At the r²SCAN level, C14 Laves phase Re₂Sc shows a reflectance R at λ = 555 nm of 63 % and a reflectance difference between polarizations at 555 nm of 3 points.